Calculated properties

one Ni dopant at a first-layer Mo lattice site of the Mo(100) slab
functional: rev-vdW-DF2
remark: this method missed its lab check on pure metals; reference state: run without spin, though it may be magnetic
ΔE$_{seg}$ (this site minus the equivalent site at 4.6 Å depth): -1.68 eV

one Co atom filling a monovacancy 2.1 Å beneath the Cu(111) surface
functional: r2SCAN+rVV10 on rescaled rev-vdW-DF2 geometries
remark: the same calculation in rev-vdW-DF2 missed its lab check on pure metals; its moment differs between functionals, so its structure may too; a lower magnetic state may have been missed; reference state: its moment differs between functionals, so its structure may too
ΔE$_{seg}$ (this site minus the equivalent site at 4.1 Å depth): 0.03 eV